crystal & space group & case & functional & remark & result \\
\hline
monoclinic HfO2 & P21/c, no. 14 & complex of the H interstitial and a Nb-for-Hf substitution, spin state with total moment 1 μB for defect charge +1 and 0 μB for defect charge 0, metastable form of the defect at charge +1 & HISS & a lower electronic state was found; such values missed their lab check & lattice relaxation energy in charge state +1, starting from the relaxed structure of charge state 0 3.33 eV; lattice relaxation energy in charge state 0, starting from the relaxed structure of charge state +1 2.28 eV \\
rutile GeO2 & P42/mnm, no. 136 & Hg-for-Ge substitution, total magnetic moment 1 μB for q = -1 and 0 μB for q = -2 & DD-r²SCAN & such values missed their lab check & lattice relaxation energy in charge state -1, starting from the relaxed structure of charge state -2 0.95 eV; S (q = -1, from the q = -2 geometry) 13; effective phonon energy ħΩ in charge state -1, along the -1/-2 configuration coordinate 64 meV; lattice relaxation energy in charge state -2, starting from the relaxed structure of charge state -1 1.03 eV; S (q = -2, from the q = -1 geometry) 15; effective phonon energy ħΩ in charge state -2, along the -1/-2 configuration coordinate 64 meV \\
wurtzite GaN & P63mc, no. 186 & complex of the H interstitial and a F-for-N substitution, total magnetic moment 0 μB for q = +3 and 1 μB for q = +2 & HSE & one charge is never the lowest (negative U); the pair isn't bound at some charges; from an extrapolated curve; such values missed their lab check & lattice relaxation energy in charge state +2, starting from the relaxed structure of charge state +3 0.84 eV \\
monoclinic ZrO2 & P21/c, no. 14 & As-for-O substitution, at the O site with 4 Zr neighbors (average distance 2.21 Å), spin moment 1 μB in the +4 charge state and 0 μB in the +3 charge state & DD-r²SCAN & it has rearranged away from the named sites; one charge is never the lowest (negative U); such values missed their lab check & lattice relaxation energy in charge state +4, starting from the relaxed structure of charge state +3 0.88 eV; S (q = +4, from the q = +3 geometry) 20; effective phonon energy ħΩ in charge state +4, along the +4/+3 configuration coordinate 36 meV; lattice relaxation energy in charge state +3, starting from the relaxed structure of charge state +4 0.90 eV; S (q = +3, from the q = +4 geometry) 20; effective phonon energy ħΩ in charge state +3, along the +4/+3 configuration coordinate 37 meV \\